Calculations on an O vacancy near the interface of orthorhombic HfO2(100) on amorphous SiO2 (1.8 Å into the orthorhombic HfO2 from interface 1, total charge 0, reaction: the O vacancy + H2 → 2 H on its cations) with HSE06 (remark: one path at one site in one model; an end point may not be fully relaxed; not checked against measurements) yield an energy of the initial state relative to the neutral site alone and H2 in the gas of 0.12 eV.
Calculations on ordinary Si–O bond in the vicinity of the interface of amorphous Hf0.5Zr0.5O2 on amorphous SiO2 (1.5 Å into the amorphous SiO2 from interface 1, total charge 0, reaction: Si-O + H2 → Si-H + H-O) with r2SCAN (remark: one path at one site in one model; not checked against measurements) yield an energy of the initial state relative to the neutral site alone and H2 in the gas of 0.58 eV, an energy of the transition state relative to the neutral site alone and H2 in the gas of 1.32 eV and an energy of the final state relative to the neutral site alone and H2 in the gas of 0.48 eV.
Calculations on a regular Si-O bond near the interface of SiO2 on the polar faces of Al0.25Ga0.75N (1.4 Å into the amorphous SiO2 from interface 2, the N face, (000-1), of Al0.25Ga0.75N against SiO2, total charge 0, reaction: Si-O + H2 → Si-H + H-O) with HISS (remark: one path at one site in one model; the bonds that change differ from those named; the reactants have a lower arrangement; not checked against measurements) yield an energy of the initial state relative to the neutral site alone and H2 in the gas of 0.05 eV.
Calculations on an O vacancy near the interface of SiO2 on Si0.25Ge0.75(001) at its own lattice constant (0.1 Å into the Si0.25Ge0.75 from interface 1, total charge 0, reaction: Si-Si + H2 → Si-H + H-Si) with r²SCAN+rVV10 (remark: one path at one site in one model; may include a change elsewhere in the stack; the reactants have a lower arrangement; not checked against measurements) yield an energy of the initial state relative to the neutral site alone and H2 in the gas of 0.04 eV.
With HSE06, we obtain for V_O defect in the interface region of a-Y2O3 on a-SiO2 (1.3 Å into the amorphous Y2O3 from interface 1, total charge 0, reaction: among the atoms of the O vacancy + H2, a step that breaks Y-O, Y-H, Y-O and Y-H and forms Y-H, Y-O, Y-H and Y-H) (remark: one path at one site in one model; an end point may not be fully relaxed; not checked against measurements) an energy of the initial state relative to the neutral site alone and H2 in the gas of -1.88 eV.
With HSE06, we obtain for an O vacancy in the interfacial region between an amorphous Al2O3 film and the ZnO(11-20) substrate (5.5 Å into the ZnO from interface 1, total charge 0, reaction: the O vacancy + H2 → 2 H on its cations) (remark: one path at one site in one model; not checked against measurements) an energy of the initial state relative to the neutral site alone and H2 in the gas of 1.86 eV, an energy of the transition state relative to the neutral site alone and H2 in the gas of 2.37 eV and an energy of the final state relative to the neutral site alone and H2 in the gas of 0.75 eV.
With r²SCAN+rVV10, we obtain for a non-defective Hf-O bond near the HfO2-on-InP(001) interface (In-terminated) (3.0 Å into the amorphous HfO2 from interface 1, the upper cation-terminated (001) face of InP against HfO2, total charge 0, reaction: Hf-O + H2 → Hf-H + H-O) (remark: one path at one site in one model; the bonds that change differ from those named; not checked against measurements) an energy of the initial state relative to the neutral site alone and H2 in the gas of 0.25 eV, an energy of the transition state relative to the neutral site alone and H2 in the gas of 0.77 eV and an energy of the final state relative to the neutral site alone and H2 in the gas of 0.37 eV.
With r²SCAN+rVV10, we obtain for an intact Hf–O bond close to the HfO2/Ge(001) interface (1.8 Å into the amorphous HfO2 from interface 1, the upper (001) face of Ge against HfO2, total charge 0, reaction: Hf-O + H2 → Hf-H + H-O) (remark: one path at one site in one model; an end point may not be fully relaxed; not checked against measurements) an energy of the initial state relative to the neutral site alone and H2 in the gas of 0.15 eV and an energy of the final state relative to the neutral site alone and H2 in the gas of 1.17 eV.